When Mg2HgCdS4 (I-42m) is calculated with r²SCAN, the volume per atom is 24.0 Å³/atom.